Crystal	System	Functional	Hole mass (harmonic mean over directions) [m_e]
Bi$_2$Sb$_4$Te$_9$	nanosheet, in-plane ε$_{xx}$ = ε$_{yy}$ = +2%	rSCAN	0.912